Calculated properties

DFT (PBEsol) gives TiSnO$_{4}$ (#65) (3 + 3 superlattice) an average distance from Sn to its 6 nearest neighbors of 2.064 Å.
DFT (PBEsol) gives ZrSnGeSiO$_{8}$ (#6) (1 + 1 superlattice) an average distance from Sn to its 6 nearest neighbors of 2.043 Å and an average distance from Zr to its 6 nearest neighbors of 2.064 Å.
DFT (PBEsol) gives SnGeSi2O8 (Pm) (2 + 2 superlattice) an average distance from Sn to its 6 nearest neighbors of 2.011 Å and an average distance from Ge to its 6 nearest neighbors of 1.909 Å.
DFT (PBE) predicts that Mg$_{3}$Sn$_{3}$S$_{4}$Se$_{2}$ (#10) (1 + 1 superlattice) has an average distance from Sn to its 6 nearest neighbors of 2.834 Å and an average distance from Mg to its 6 nearest neighbors of 2.834 Å.
DFT (PBEsol) predicts that Zr$_{2}$Sn$_{2}$S$_{4}$SeTe$_{3}$ (#8) (1 + 1 superlattice) has an average distance from Sn to its 6 nearest neighbors of 2.841 Å and an average distance from Zr to its 6 nearest neighbors of 2.661 Å.